Simulation summary

wurtzite-structure AlN with 41.7% of its cation sites occupied by Sc, unstressed single-domain crystal, disorder represented by a single Al28Sc20N48 quasirandom cell | LDA (remark: functionals disagree widely) | effective piezoelectric coefficient d33,f of a clamped film along c 25.93 pm/V
ZrO2 (polar orthorhombic Pca2₁) doped with Gd on 12.5% of the cation sublattice and charge-balanced by vacancies on 3.12% of O sites, (111)-oriented film, ε = +2% (biaxial), one Zr28Gd4O62 special quasirandom structure, monodomain, x1 along the long cell axis, x3 along P referenced to fluorite | r²SCAN (remark: not checked against measurements; the polar phase is strongly distorted; a more distorted form of the stress-free polar phase is lower; functionals disagree widely) | effective thin-film piezoelectric coefficient d33,f (substrate-clamped, along the surface normal) 6.42 pm/V
polar orthorhombic (Pca21) Hf0.5Zr0.5O2 with Ce on 6.25% of the cation sites, (001) film at +2% biaxial strain, one quasi-random Hf15Zr15Ce2O64 cell, single domain, axis 1 the long one and 3 along the polarization as counted from fluorite | r²SCAN+rVV10 (remark: not checked against measurements) | effective thin-film piezoelectric coefficient d33,f (substrate-clamped, along the surface normal) -6.52 pm/V
(Ca, Nb)-codoped w-GaN with Ca on 33.3% and Nb on 16.7% of cation sites, unstressed single-domain crystal, disorder represented by a single Ga24Ca16Nb8N48 quasirandom cell | r²SCAN (remark: the same calculation in r2SCAN+rVV10 missed its lab check; functionals disagree widely) | effective piezoelectric coefficient d33,f of a clamped film along c 5.17 pm/V